{"formula": "Al(N(CH₃)₂)Cl₂* → AlCl₂* + N(CH₃)₂* on Al₃Sc(111) (mixed Al/Sc termination)", "xc": "rev-vdW-DF2", "Al-N distance in the transition state (breaking bond) [Å]": 2.98, "magnitude of the transition state's imaginary frequency (rigid slab) [cm-1]": 114, "net Bader charge on the adsorbate in the transition state [e]": -1.44, "zero-point correction to the forward barrier [eV]": -0.08}
{"formula": "clean (110) surface of NiAl", "case": "Al atom (bonded to 3 C, and to 2 Ni and Al of the surface) of intact adsorbed AlEt3, adsorption density 1.08 nm⁻²", "xc": "RPBE ΔSCF on r2SCAN+rVV10 geometries", "remark": "its lab check passed, but had no case like this; its calibration, in a metal, may not carry over", "core-level Al 2p3/2 binding energy (from the Fermi level, calibrated to one measured line) [eV]": 72.36}
{"formula": "AlN(10-10), with one OH on each top Al and one H on each top N, after adsorbing 6.5 HCl per nm²", "case": "reaction HCl(g) → HCl(surface, split or whole), 0.93 nm² surface cell", "xc": "r2SCAN+rVV10", "remark": "not checked against measurements; a rebuilt layer, which a real surface needn't reach; the starting surface has a lower form", "mean reaction energy (from zero up to this coverage) [eV]": -1.29, "mean reaction energy (from 4.3 per nm² up to this coverage) [eV]": -1.40}
{"formula": "intermediate minimum on the potential energy surface for the gas-phase oxidative addition RuCl₂(CO)₂ + H₂ → RuH₂Cl₂(CO)₂", "case": "spin multiplicity 1, containing both the breaking and the forming bonds", "xc": "PBE0-D3(BJ)//ωB97X-D3(BJ)", "remark": "not checked against measurements", "enthalpy at 298 K relative to the separated reactants [kJ/mol]": -28.3}